We ran r²SCAN on tetragonal lanthanum yttrium tin oxide La₂Y₂Sn₂O (I4/mmm) and found that its D(E) averaged from about 0.4 eV below to about 0.4 eV above EF is 0.778 states/eV per atom. We ran HSEsol on A15 AlMo₃ and found that its D(E) averaged from about 0.4 eV below to about 0.4 eV above EF is 0.331 states/eV per atom. We ran r²SCAN on a neutral Sc vacancy defect (next to 3 As, 2 S and 1 Se) in monoclinic Sc₄As₂SeS (P2/m) (calculated in a cell of 32 atoms) and found that its D(E) averaged from about 0.4 eV below to about 0.4 eV above EF is 0.310 states/eV per atom. When tetragonal Sc-Zr-Al compound ScZr₂Al (P4/mmm) is calculated with HSE06, the D(E) averaged from about 0.4 eV below to about 0.4 eV above EF is 0.849 states/eV per atom, the GH is 44.54 GPa, the Young's modulus E in the Hill approximation is 114.6 GPa, the single-crystal elastic constant C11 is 138.8 GPa, the single-crystal elastic constant C12 is 72.83 GPa and the single-crystal elastic constant C13 is 62.56 GPa. We ran r²SCAN+SOC on tetragonal CuPbAsF (P4/nmm) and found that its D(E) averaged from about 0.4 eV below to about 0.4 eV above EF is 0.327 states/eV per atom. We ran r²SCAN on Pb incorporated on the Nb sublattice (5-fold site) in tetragonal Nb₄N₃ (5% Pb doping) and found that its D(E) averaged from about 0.4 eV below to about 0.4 eV above EF is 0.389 states/eV per atom. When hexagonal Ti-Cu-Al compound TiCu₃Al₂ (P6₃/mmc) is calculated with PBEsol, the D(E) averaged from about 0.4 eV below to about 0.4 eV above EF is 0.465 states/eV per atom, the GH is 64.89 GPa, the Young's modulus E in the Hill approximation is 168.4 GPa, the single-crystal elastic constant C11 is 244.4 GPa, the single-crystal elastic constant C12 is 118.4 GPa and the single-crystal elastic constant C13 is 73.52 GPa. When Pb substituting for In (14-fold site) in SrSc2In3 (P4/mmm) (1 in 12) is calculated with vdW-DF-cx, the D(E) averaged from about 0.4 eV below to about 0.4 eV above EF is 0.783 states/eV per atom. We ran r²SCAN on W substituting for Sc (12-fold site) in Sc4PdIn3 (P4/mmm) (6.25% W) and found that its D(E) averaged from about 0.4 eV below to about 0.4 eV above EF is 0.742 states/eV per atom. When a neutral native C interstitial in rhombohedral Ge₇Si₅C₂ (R3m) (calculated in a cell of 42 atoms) is calculated with HSE06, the D(E) averaged from about 0.4 eV below to about 0.4 eV above EF is 0.116 states/eV per atom. When cubic Cr-Fe-Al compound CrFe₂Al (F-43m) is calculated with PBEsol (remark: doubtful), the D(E) averaged from about 0.4 eV below to about 0.4 eV above EF is 0.893 states/eV per atom, the spin polarization around the Fermi energy is -19.51 % and the highest spin magnetic moment among all atomic sites is 2.133 Bohr magnetons. We ran r²SCAN on orthorhombic scandium selenide Sc₃Se (Pnma) and found that its D(E) averaged from about 0.4 eV below to about 0.4 eV above EF is 0.930 states/eV per atom. When Br substituting for Se (site 1 of 3) in HfZrSe3Te (P-3m1) (1 in 18) is calculated with rVV10, the D(E) averaged from about 0.4 eV below to about 0.4 eV above EF is 0.313 states/eV per atom. We ran HSE06 on γ-Ti3O5 (C2/c) and found that its D(E) averaged from about 0.4 eV below to about 0.4 eV above EF is 0.273 states/eV per atom. When Fe incorporated on the Mn sublattice in tetragonal Sc-Mn-Pt compound ScMnPt₂ (P4/mmm) (1 in every 8 substituted) is calculated with PBEsol, the D(E) averaged from about 0.4 eV below to about 0.4 eV above EF is 0.507 states/eV per atom, the spin polarization around the Fermi energy is -72.96 %, the net spin magnetisation per cell is 29.96 Bohr magnetons and the highest spin magnetic moment among all atomic sites is 3.738 Bohr magnetons. When Sc8As3Te4S (R-3m) is calculated with HSE03, the D(E) averaged from about 0.4 eV below to about 0.4 eV above EF is 0.399 states/eV per atom. We ran PBEsol on Zn incorporated on the Ni sublattice (next to 3 Ga, 1 La, 3 Ni and 3 Y) in hexagonal La-Y-Ni-Ga compound LaYNi₄Ga₂ (P-6m2) (1 in every 16 substituted) and found that its D(E) averaged from about 0.4 eV below to about 0.4 eV above EF is 0.635 states/eV per atom. When trigonal zirconium titanium silicide ZrTiSi (P31m) is calculated with HSE06, the D(E) averaged from about 0.4 eV below to about 0.4 eV above EF is 0.455 states/eV per atom. When orthorhombic Ni-In-Sn compound Ni₅In₂Sn (Cmmm) is calculated with HSE06 (remark: doubtful: the average over energy may be far from the value at the Fermi level itself, and can even change the other way), the D(E) averaged from about 0.4 eV below to about 0.4 eV above EF is 0.383 states/eV per atom. We ran PBEsol on Pt incorporated on the Ni sublattice in tetragonal rhodium nickel silicide RhNiSi₂ (P4mm) (1 in every 8 substituted) and found that its D(E) averaged from about 0.4 eV below to about 0.4 eV above EF is 0.374 states/eV per atom. We ran r²SCAN on Mg incorporated on the Ti sublattice in γ′-Co₃Ti (1 in every 8 substituted) (remark: doubtful) and found that its D(E) averaged from about 0.4 eV below to about 0.4 eV above EF is 0.731 states/eV per atom, its spin polarization around the Fermi energy is -85.28 %, its net spin magnetisation per cell is 25.12 Bohr magnetons and its highest spin magnetic moment among all atomic sites is 1.390 Bohr magnetons. When vanadium incorporated on the Sn sublattice (10-fold site) in rhombohedral Ni-Au-Sn compound Ni₂AuSn₄ (R-3m) (1 in every 16 substituted) is calculated with PBEsol, the D(E) averaged from about 0.4 eV below to about 0.4 eV above EF is 0.436 states/eV per atom, the spin polarization around the Fermi energy is 6.46 %, the net spin magnetisation per cell is 0.736 Bohr magnetons and the highest spin magnetic moment among all atomic sites is 0.712 Bohr magnetons. When neutral Zn on the Ni site (next to 9 Ni and 3 Zn) in rhombohedral Ni-Zn compound Ni₄Zn (R-3m) (calculated in a cell of 35 atoms) is calculated with r²SCAN, the D(E) averaged from about 0.4 eV below to about 0.4 eV above EF is 0.956 states/eV per atom, the spin polarization around the Fermi energy is -61.91 %, the net spin magnetisation per cell is 16.29 Bohr magnetons and the highest spin magnetic moment among all atomic sites is 0.805 Bohr magnetons. We ran mBEEF on Bi incorporated on the Si sublattice (6-fold site) in hexagonal platinum silicide Pt₂Si₃ (P6₃/mmc) (2.38% Bi doping) and found that its D(E) averaged from about 0.4 eV below to about 0.4 eV above EF is 0.283 states/eV per atom.